| formula | symmetry | theory | density of states within about 0.2 eV of the Fermi level [states/eV per atom] |
|---|---|---|---|
| tetragonal Ni3PtGe4 | No. 123 | DFT-PBEsol | 0.531 |